First-principles data

According to B3LYP, stannite-type copper cobalt tin sulfide has a calculated bandgap of 1.83 eV.